{"formula": "vanadium molybdenum boride V2MoB6", "sg": "P6/mmm, #191", "xc": "r2SCAN", "mean imaginary part of the interband dielectric function from 800 to 2500 nm": 48}
{"formula": "molybdenum nickel phosphide MoNi3P2", "sg": "Pmc2_1, #26", "xc": "r2SCAN", "mean imaginary part of the interband dielectric function from 800 to 2500 nm": 39}
{"formula": "LaSc2NiIr2Sn3", "sg": "Amm2, #38", "xc": "r2SCAN", "mean imaginary part of the interband dielectric function from 800 to 2500 nm": 29}
{"formula": "BaTe3", "sg": "Pmm2", "xc": "r2SCAN+rVV10", "mean imaginary part of the interband dielectric function from 800 to 2500 nm": 9.0}
{"formula": "gallium hafnium tantalum nitride GaHfTa2N2", "sg": "P6_3/mmc, #194", "xc": "r2SCAN", "mean imaginary part of the interband dielectric function from 800 to 2500 nm": 26}
{"formula": "intermetallic Hf5TaRu4", "sg": "P4/mmm, #123", "xc": "r2SCAN", "mean imaginary part of the interband dielectric function from 800 to 2500 nm": 31}
{"formula": "Y4GeSe3", "sg": "Cmmm, #65", "xc": "r2SCAN", "mean imaginary part of the interband dielectric function from 800 to 2500 nm": 4.3}
{"formula": "intermetallic RhZnAl2", "sg": "I-4m2, #119", "xc": "r2SCAN", "mean imaginary part of the interband dielectric function from 800 to 2500 nm": 15}